First-principles data

- Sr2Zn2In5Ga (Amm2): PET-OMat-S (machine-learned potential) mean atomic volume 25.9 A^3/atom
- Ba2Mg2PbGe (Imma): HSE12 mean atomic volume 31.6 A^3/atom
- lanthanum yttrium oxide (P6̄m2): r2SCAN meta-GGA mean atomic volume 20.6 A^3/atom
- CoNiInSb (P2₁): MACE-MPA-0 (machine-learned potential) mean atomic volume 16.2 A^3/atom
- NaSr₂Pb₂B₃N₆ (Fmmm): HISS mean atomic volume 15.2 A^3/atom
- HfZr₃Zn₂In₅ (Pm): PET-OMat-S (machine-learned potential) mean atomic volume 21.2 A^3/atom
- Sc2IrNiPt2 (C2/m): PET-OMat-S (machine-learned potential) mean atomic volume 16.4 A^3/atom
- Zr₂AsN (P4/mmm): r2SCAN meta-GGA mean atomic volume 16.5 A^3/atom